DFT results

According to rev-vdW-DF2, the transition state for diffusion of N into the Mo/Si-terminated tetragonal MoSi2(110) surface (the most weakly bound atom of an adsorbed layer of 5.6 N atoms/nm² (3 per cell), with the others left on the surface, between its most stable site up to 2.15 Å deep and that 2.15 to 4.3 Å deep) has a vertical position of N above the clean surface's outermost atoms of -1.96 angstrom, a shortest N–Si distance of 1.71 angstrom, a shortest N–Mo distance of 2.19 angstrom, a distance from N to its nearest N neighbor in the adlayer of 3.07 angstrom and a Bader charge of the nitrogen atom of -1.92 e.
At the DD-r2SCAN level, a nearest-neighbor B$_{\mathrm{Si}}$–Cu$_{\mathrm{i}}$ pair in alpha-quartz SiO$_{2}$ (space group No. 154) (μ$_{tot}$(q = -1) = 1 μB, μ$_{tot}$(q = -2) = 0 μB, q = -1 in a metastable atomic configuration) (remark: it has rearranged away from the named sites; one charge is never the lowest (negative U); such values missed their lab check) shows an emission FWHM at 0 K for electron capture in charge state -1 of 0.54 eV and a luminescence band width at 0 K for capture of a hole by the defect with charge -2 of 0.54 eV.
According to DFT (r2SCAN), interstitial H in amorphous In-W oxide (In:W = 14:1) (156-atom sample no. 3) (remark: a learned potential made the glass; not checked against measurements; the RPA puts such levels lower in energy) has a position of the (+1/-1) defect level below the bottom of the conduction band (energetically most favourable site for each charge, hydride centres only at -1) of -1.39 eV.
According to hybrid DFT (HSE06), interstitial oxygen near the 4H-SiC(11-20)/SiO$_{2}$ interface (1.1 Å into the 4H-SiC from interface 2, bonded to 2 Si at charge 0, bonded to 2 Si at charge -2, Fermi level at the VBM of 4H-SiC, against O2 molecules) (remark: one site in one model; the defect moves or rebonds away from this site; not checked against measurements) has an E$_{form}$(q = 0) of 0.57 eV.
According to HSE06 on r2SCAN geometries, bulk AlP (F-43m) in which Si substitutes for 6.25% of the Al (N_Si = 1.5×10²¹ cm⁻³) (periodically doped with neutral impurities, r2SCAN cell parameters from before doping, excluding SOC) (remark: this method missed its lab check) has a calculated doping-induced band gap change between the host-like band edges of -0.074 eV.
At the DFT (r2SCAN) level, a nearest-neighbor Si$_{\mathrm{Hf}}$–W$_{\mathrm{Hf}}$ pair in baddeleyite-type HfO$_{2}$ (charge 0, C1 symmetry, local vibrational mode: the highest of 2, mainly a stretch of O-Si) (remark: its lab check passed, but had no case like this) shows a mode frequency (harmonic) of 938 cm-1, a harmonic wavenumber for ²⁸Si → ³⁰Si isotopic substitution at the Si atom of the defect of 933 cm-1 and a ¹⁸O-labelled mode wavenumber in the harmonic approximation (label replacing one ¹⁶O at 1.65 Å from the Si of the defect) of 899 cm-1.
According to harmonic transition-state theory on RPBE//rev-vdW-DF2, the reaction SiH$_{2}$Cl$_{2}$* → SiHCl$_{2}$* + H* on Si-terminated PtSi(011) (axes b < a < c) precovered with 15.8 Si per nm² (surface cell area 1.58 nm²) (remark: the search may have missed a lower arrangement of the layer; the reactant is unbound in this method, so this means little) has a base-10 logarithm of the forward reaction rate constant in s⁻¹ at 200 °C of 4.9, a base-10 logarithm of the forward reaction rate constant in s⁻¹ at 300 °C of 6.0 and a base-10 logarithm of the forward reaction rate constant in s⁻¹ at 400 °C of 6.8.
At the r2SCAN+rVV10 level, I41/amd TiO$_{2}$ (anatase) as a freestanding (101) slab 6 cation layers thick (p(2×1), clean surfaces, 1 Hf on Ti sites per 39 Å², dopants in the top cation layer) (remark: this method missed its lab check) shows a segregation energy from the film's middle (negative if favorable) of -0.052 eV per Hf.
According to rev-vdW-DF2, the reaction Ru(Me-amd)2(CO)2* → Ru(CH3NC(CH3)NCH2)(Me-amd)(CO)2* + H* on Al-terminated RuAl(100) precovered with 22.3 Ru per nm² (1.61 nm² cell, Me-amd: N,N'-dimethylacetamidinate) (remark: this method missed its lab check on clean surfaces' barriers; the search may have missed a lower arrangement of the layer) has an E$_{TS}$ relative to the gas-phase reactant of -6.16 eV.
At the BEEF-vdW + harmonic transition-state theory on rescaled rev-vdW-DF2 geometries and vibrations level, inward diffusion of O at the Ru(10-10) surface (the most weakly bound atom of an adsorbed layer of 10.1 O atoms/nm² (7 per cell), with the others left on the surface, from its most stable site up to 2.15 Å deep to that 2.15 to 4.3 Å deep) (remark: not checked against measurements; the saddle leads to a state with another adatom moved) shows a log10 k (k in s⁻¹) at 200 °C of -7.2, a log10 k (k in s⁻¹) at 300 °C of -3.6 and a log10 k (k in s⁻¹) at 400 °C of -1.1.
At the RPBE//rev-vdW-DF2 level, the reaction Al(CH3CH(CH2)CH3)I* → AlI* + CH3CH(CH2)CH3* on Al-terminated D023-ZrAl3(110) (remark: this method puts whole depositions too far uphill) shows a ΔE$_{r}$ (each adsorbed species calculated separately) of 0.31 eV.
According to r2SCAN ΔSCF on HSE06 geometries, an Al atom (bonded to 1 F at 1.73 Å and 3 O at 1.77 to 1.80 Å; bonded to the added F; 1.3 Å into the amorphous Al2O3 from the interface) at an O vacancy with added H and F (charge +2; 1.5 Å into the amorphous Al2O3 from the interface) in a stack of bilayer of a-Al$_{2}$O$_{3}$ on top of a-In$_{3}$GaZn$_{2}$O$_{8}$ (remark: atoms' shifts narrowly missed their lab check; one small model of the interface; includes a wider rearrangement of the stack; the frozen core made Al's shifts 12% off in test molecules) has an aluminum 2p binding energy minus its average over the interior of the amorphous Al$_{2}$O$_{3}$ lacking the defect of 1.22 eV.
According to r2SCAN+rVV10, Nd-substituted Pbca ZrO$_{2}$ (antipolar orthorhombic), Nd/(all cations) = 6.25%, compensating O vacancy site fraction = 1.56% (epitaxially strained to the (111) plane of the polar phase at +2% biaxial strain, in its own lowest-energy orientation, single Zr$_{30}$Nd$_{2}$O$_{63}$ SQS) (remark: not checked against measurements; 4f levels left out) has a calculated band gap (counting any defect levels) of 4.13 eV.
According to r2SCAN+rVV10, one F atom on free-standing graphene with one O_4V_2 centre (a divacancy whose 4 rim atoms are O) (remark: barely checked against measurements) has a binding energy at the most stable site (relative to the free atom, positive if bound) of 3.08 eV, an E$_{ads}$(½ F$_{2}$) at the deepest site of -2.24 eV and a ΔE vs a pristine-sheet adatom (deepest site) of -1.57 eV.
At the RPBE level, Si transport along the Σ11 (113)/[1-10] symmetric tilt grain boundary in face-centred cubic Cu (remark: the same calculation in r2SCAN missed its lab check) shows a migration energy of the Si–vacancy pair on Cu sites along [1-10] of 0.39 eV, a migration energy of the Si–vacancy pair on Cu sites along [33-2] of 0.70 eV, a migration energy of the Si interstitial or interstitialcy along [1-10] of 0.90 eV and a migration energy of the Si interstitial or interstitialcy along [33-2] of 1.12 eV.
At the DD-PBE0 on HSE06 geometries level, Be on Al's site next to Mg on Al's site in wurtzite AlN (space group P63mc) (charge -1, spin 1/2, about Cs symmetry, nucleus: Mg with 4 N at 1.98 to 2.20 Å, part of the defect, 2.2 Å from the atom with the most spin) (remark: the isotropic part lacks core polarization) shows an A$_{iso}$(²⁵Mg) of 3.90 MHz and an anisotropic ²⁵Mg hyperfine coupling constant b (A∥ = a + 2b) of -2.20 MHz.
At the r2SCAN on HSE06 geometries level, a nearest-neighbor C$_{\mathrm{Si}}$–Hf$_{\mathrm{Si}}$ pair in β-Si$_{3}$N$_{4}$ (charge -1, spin 1/2, about Cs symmetry, nucleus: N with 3 Si at 1.73 to 1.75 Å, 3.84 Å from the atom with the most spin, mean of 2 alike) (remark: in a test radical the isotropic part was over 25% off the all-electron value) shows an a$_{iso}$(¹⁴N) of 7.29 MHz and a ¹⁴N anisotropic hyperfine constant b (A∥ = a + 2b) of 0.42 MHz.
According to RPBE on rescaled r2SCAN geometries, a free-standing 2.95 nm thick (110) film of WSi2 (space group I4/mmm) (13 atomic layers, 300 K, current along [1-10]) (remark: not checked against measurements) has a ballistic conductance per unit width at E − E$_{F}$ = -0.2 eV of 11.1 G₀/nm, a ballistic conductance per unit width at E − E$_{F}$ = -0.1 eV of 9.33 G₀/nm, a ballistic conductance per unit width at E − E$_{F}$ = +0.1 eV of 10.6 G₀/nm and a ballistic conductance per unit width at E − E$_{F}$ = +0.2 eV of 10.6 G₀/nm.
At the RPBE//r2SCAN+rVV10 level, the etch step (*Ge)(*GeH)2GeBr + H2O(g) → (*Ge)(*GeH)GeBr(OH) + *GeH2 (H2O breaking the Ge-Ge chain bond) on Ge(110), with one H on each top Ge atom (1.36 nm² cell) (remark: r2SCAN+rVV10 missed its lab check on barriers) shows a forward barrier from the adsorbed state of 2.84 eV, a barrier height relative to the separated reactants of 2.80 eV and a backward activation energy E$_{a}$,b of 0.93 eV.
According to harmonic transition-state theory on r2SCAN+rVV10//rev-vdW-DF2, the reaction CH3N(CH3)CH2CHN(CH3)CH3* → CH3N(CH3)CH2CH* + N(CH3)2* on Ni/Si-terminated NiSi(010) (axes b < a < c) (remark: the same calculation in rev-vdW-DF2 missed its lab check on barriers) has a base-10 logarithm of the forward reaction rate constant in s⁻¹ at 200 °C of 5.9, a base-10 logarithm of the forward reaction rate constant in s⁻¹ at 300 °C of 7.3, a base-10 logarithm of the forward reaction rate constant in s⁻¹ at 400 °C of 8.3 and a log10 of the backward rate constant in site⁻¹ s⁻¹ at 300 °C and unit coverages of -1.4.
According to HSE06 on r2SCAN geometries, an O atom (bonded to 3 Ga at 1.82 to 1.94 Å) in amorphous form of Ga$_{2}$O$_{3}$ (quenched sample no. 6, free of defects) (remark: such values missed their lab check; a learned potential made the glass) has a ¹⁷O QCC (C_Q) of 5.46 MHz.
According to rev-vdW-DF2, the band of the N-C stretch of CH2 bonded to C and N (mixed with the rock of CH3 bonded to C; the higher in wavenumber of 2 such; one mode per cell) at the reacting site after the step Si-H* + Hf(NEt2)4 → Si-Hf(NEt2)3* + HNEt2 on H-terminated Si(100)-(2×1) (one H per dimer atom) (cell area 1.2 nm²) (remark: the product may have lower forms) has a mean bond length ⟨r⟩ of the stretching bonds of 1.457 angstrom.
At the HSE06 (partly with r2SCAN force constants) + T-matrix and Boltzmann transport level, Bi on Ga's site in wurtzite GaN (space group P63mc) (charge +2, no free-carrier scattering, 1e20 defects/cm³) (remark: the same calculation in r2SCAN missed its lab check on dopants that give free carriers; the defect's scattering is probably a little low; from a small supercell, whose images affect the defect strongly) shows a mean phonon-defect scattering rate at 1 THz (force-constant perturbation only) of 0.020 ns⁻¹, a mean phonon-defect scattering rate at 1.5 THz (force-constant perturbation only) of 0.11 ns⁻¹, a mean phonon-defect scattering rate at 2 THz (force-constant perturbation only) of 0.41 ns⁻¹, a mean phonon-defect scattering rate at 3 THz (force-constant perturbation only) of 2.8 ns⁻¹, a mean phonon-defect scattering rate at 4 THz (force-constant perturbation only) of 27 ns⁻¹ and a mean phonon-defect scattering rate at 6 THz (force-constant perturbation only) of 37 ns⁻¹.
According to r2SCAN on HSE06 geometries, Cl on O's site next to interstitial F in monoclinic ZrO2 (space group P21/c) (charge -1, spin 1/2, on the O site with 3 Zr at a mean 2.09 Å, about C1 symmetry, nucleus: F with 3 Zr at 2.14 to 2.56 Å and 1 O at 2.29 Å, part of the defect, 3.37 Å from the atom with the most spin) has a Voronoi spin population of the atom of 0.008 electrons.